Simulation summary

* Ru2KAs2 (I4/mmm): DFT-r2SCAN density 6.02 g/cm³, energy above competing phases -68 meV/atom, cohesive energy 4.32 eV/atom, states at Fermi level 0.49 per eV per atom
* PtCs2Cl6 (Fm-3m): DFT-PBE density 3.76 g/cm³, energy above competing phases -166 meV/atom, cohesive energy 3.04 eV/atom; vs expt.: density = 4.197 g/cm³